Calculated properties

LaF3(0001) slab, top La atom (originally bonded to 9 F), A = 1.33 nm² per surface cell by r2SCAN+rVV10 => Bader charge of the La atom 2.39 e, length of the La atom's shortest bond to the surface 2.37 Å